{"compound": "In2 Mg1 N6 Si2 Zn1", "space_group": "P1", "method": "r²SCAN", "electron effective mass [electron masses]": 0.27}